Computed values

We ran BEEF-vdW on a Pd5Al2(001) slab (space group C2/c, #15) (film thickness 3.6 Å) and found that its electron work function is 4.58 eV.
We ran EV93 on a rutile iridium(IV) oxide(101) slab (film thickness 5.2 Å) and found that its electron work function is 4.66 eV.
When a Ti2InN(11-20) slab (space group R3m, #160) (film thickness 4.6 Å) is calculated with r2SCAN, the electron work function is 3.74 eV.
We ran LDA on a TiRh5(100) slab (space group Cmmm, #65) (film thickness 3.8 Å) and found that its electron work function is 4.73 eV.
We ran optPBE-vdW on the (110) surface of Ta3Nb2W5 (space group P2/m) (4.7 Å film) and found that its electron work function is 4.18 eV.
When the (110) surface of Pt3Ni7 (space group Pmm2) (4.2 Å film) is calculated with PBEsol, the electron work function is 5.37 eV.
We ran TM on the (110) surface of NbMoCr2C2 (space group P4mm) (8.6 Å film) and found that its electron work function is 4.58 eV.
We ran LDA on a (100) film of Y8Ag2Ga (about 8 Å thick (on the ordered crystal's own axes)) and found that its electron work function is 3.48 eV.
We ran PBEsol on a CoAuAgSn2(11-20) slab (space group P3m1, #156) (film thickness 6.5 Å) (remark: doubtful: the cells may differ in a second way, such as a distortion that only some of them made, so their differences needn't come from the stated change) and found that its electron work function is 4.52 eV.
When an AuCu3Al2(001) slab (space group I41/amd, #141) (film thickness 17.2 Å) is calculated with r²SCAN+rVV10, the electron work function is 4.68 eV.
We ran r²SCAN+SOC on the (110) surface of RuIr4Co3 (space group P4/mmm) (3.7 Å film) and found that its electron work function is 5.05 eV.
When a SrAu3Si2(100) slab (space group C2/m, #12) (film thickness 7.3 Å) is calculated with r²SCAN+D3(BJ)-ATM+SOC, the electron work function is 3.41 eV.
We ran HSE06 on an Au4Cu4In(100) slab (space group I4/m, #87) (film thickness 8.0 Å) and found that its electron work function is 4.43 eV.
We ran WC on the (110) surface of CoCuInBi (space group Pmc21) (6.4 Å film) and found that its electron work function is 3.87 eV.
We ran HSE06 on a CoPt2Cu2(11-20) slab (space group R3m, #160) (film thickness 6.7 Å) and found that its electron work function is 4.52 eV.
When a sheet of HfSeTe (space group Cm) (2 layers) is calculated with rVV10, the electron work function is 4.95 eV.